Crystal; Space group; Case; Theory; Result
zinc silicon nitride; #156; -; PBE; enthalpy of formation -0.6 eV per atom
ordered ZnS0.5Se0.5; #115; (100) in-plane biaxial strain of -1.5%; PET-MAD-S 1.6 (machine-learned potential); "strain-induced change in total energy 3.908 meV/atom; average in-plane stress (tensile positive) -2.002 GPa"